Zn7S3Se4 [R3m, rhombohedral], Bi_{Se} (site 2 of 4), 1/12 substitution
functional: r2SCAN
remark: doubtful: the moment doesn't fit the electron count, so bands are partly filled on this k-mesh
total magnetization of the cell: 0.556 μ_B
highest spin moment of any atom: 0.124 μ_B

D022-TiNi3, (100) slab, film thickness 3.5 Å
functional: r2SCAN
E_vac − EF: 4.2 eV

CdCo2F6 [P-31m, trigonal], (10-10) slab, film thickness 17.9 Å
functional: r2SCAN
remark: doubtful: the cells may be in different spin or electronic states, so their differences needn't come from the stated change
surface formation energy: 0.9 J/m^2

RhTaO4 [P2/c, monoclinic], (001) slab, film thickness 5.1 Å
functional: HSE06
EA: 4.8 eV

Fe4CoNi15 [P4/mmm, tetragonal], Al_{Fe} (site 1 of 2), with 25% aluminum
functional: r2SCAN
cell length a: 3.510 angstrom
c: 17.57 angstrom
average bond length at the dopant site (12 nearest neighbors): 2.496 angstrom
per-atom volume change ΔV/V0: 0.274 %

vanadium pentoxide (V2O5) [Fdd2, orthorhombic]
functional: PBEsol+DMFT
long-time d-shell moment in the paramagnet (maximum over sites): 0.049 μ_B
max. instantaneous d moment: 1.471 μ_B

LiYI4 [P2/m, monoclinic]
functional: HSE06+D3
atomic volume: 38 Å3/atom

GaAl2BP4 [P3m1], (11-20) surface, 9.2 Å film
functional: PBEsol
surface formation energy: 0.6 J/m^2

Au12Ge [Im-3], Cu substituting for Au, 1 in 24
functional: HSE06
ΔE_sub: -0.1 eV

IrPd3 [I4/mmm, tetragonal]
functional: r2SCAN+SOC
D(E) averaged from about 0.4 eV below to about 0.4 eV above EF: 1.291 states/eV per atom

CaCu4Si3 [P4/mmm, tetragonal], V_{Si}× (5-fold site), 32-atom supercell, elemental reference states
functional: HSE06
remark: doubtful: it includes the strain energy of another functional's geometry
formation enthalpy: 1.6 eV

ScHf2NiCu2Al3 [Amm2, orthorhombic], V_{Cu}×, 36-atom supercell, elemental reference states
functional: MS-B86bl
remark: doubtful: it includes the strain energy of another functional's geometry
formation enthalpy: 1.8 eV